According to PBE, ordered Na₀.₂₅Li₀.₇₅I [Pm3̄m] has a polycrystalline shear modulus in the Voigt-Reuss-Hill approximation of 12.35 GPa, a modulus of elasticity (Hill average) of 30.60 GPa, a frequency of the highest optical mode at Γ in the computed cell of 181.4 cm-1, a Hill-averaged Poisson ratio of 0.238, an isotropic aggregate V_P of 3.050 km/s and a transverse acoustic velocity v_T in polycrystalline form of 1.788 km/s.
According to PET-OMat-S (machine-learned potential), TiTa2VO8 [P2/m] has a polycrystalline shear modulus in the Voigt-Reuss-Hill approximation of 81.40 GPa, a modulus of elasticity (Hill average) of 212.0 GPa, a frequency of the highest optical mode at Γ in the computed cell of 777.0 cm-1, a Hill-averaged Poisson ratio of 0.302, an isotropic aggregate V_P of 6.422 km/s and a transverse acoustic velocity v_T in polycrystalline form of 3.419 km/s.
According to PET-OMAD-S (machine-learned potential), Al₂CuAg [Cm] has a polycrystalline shear modulus in the Voigt-Reuss-Hill approximation of 37.10 GPa, a modulus of elasticity (Hill average) of 99.49 GPa, a Hill-averaged Poisson ratio of 0.341, an isotropic aggregate V_P of 4.912 km/s, a transverse acoustic velocity v_T in polycrystalline form of 2.414 km/s and a θ_D from the mean sound velocity of 329.5 K.
At the PET-OMat-S (machine-learned potential) level, HfMn3Fe3Si4Ge2 [P1] (remark: not the ground state) shows a polycrystalline shear modulus in the Voigt-Reuss-Hill approximation of 99.70 GPa, a modulus of elasticity (Hill average) of 246.3 GPa, a frequency of the highest optical mode at Γ in the computed cell of 436.5 cm-1, a ΔE_mix vs. P2 HfMn₃Fe₃Ge₆ and P2 HfMn₃Fe₃Si₆ of -0.889 meV atom⁻¹, a Hill-averaged Poisson ratio of 0.235 and an isotropic aggregate V_P of 6.163 km/s.
According to PET-OMat-S+D3(BJ) (machine-learned potential), ordered Ga₀.₅In₀.₅As₀.₁₂₅P₀.₃₇₅Sb₀.₅ [P3m1] has a polycrystalline shear modulus in the Voigt-Reuss-Hill approximation of 26.97 GPa, a modulus of elasticity (Hill average) of 69.51 GPa, an elastic constant C11 of 93.73 GPa, an elastic constant C12 of 40.01 GPa, an elastic constant C13 of 27.10 GPa and an elastic constant C33 of 117.2 GPa.
At the PBEsol level, ordered GaSb₀.₇₅As₀.₂₅ [P4̄3m] shows a polycrystalline shear modulus in the Voigt-Reuss-Hill approximation of 32.42 GPa, a modulus of elasticity (Hill average) of 81.58 GPa, a ΔE_mix vs. F4̄3m GaSb and F4̄3m GaAs of 19.55 meV atom⁻¹, a Hill-averaged Poisson ratio of 0.258, an estimated Vickers hardness (empirical correlation) of 4.895 GPa and an isotropic aggregate V_P of 4.252 km/s.
According to PET-MAD-S 1.6 (machine-learned potential), Ga₃InAl₂P₆ [Cm] has a polycrystalline shear modulus in the Voigt-Reuss-Hill approximation of 43.37 GPa, a modulus of elasticity (Hill average) of 109.1 GPa, a frequency of the highest optical mode at Γ in the computed cell of 480.6 cm-1, a ΔE_mix vs. Cm InGaP₂ and Cm AlGaP₂ of -2.402 meV atom⁻¹, a Hill-averaged Poisson ratio of 0.258 and an estimated Vickers hardness (empirical correlation) of 6.548 GPa.
At the PBE level, ordered CoSi₀.₂₅Ge₀.₇₅ [R3] (remark: doubtful) shows a polycrystalline shear modulus in the Voigt-Reuss-Hill approximation of 83.77 GPa, a modulus of elasticity (Hill average) of 215.4 GPa, a Hill-averaged Poisson ratio of 0.286, an isotropic aggregate V_P of 5.801 km/s, a transverse acoustic velocity v_T in polycrystalline form of 3.178 km/s and a θ_D from the mean sound velocity of 460.1 K.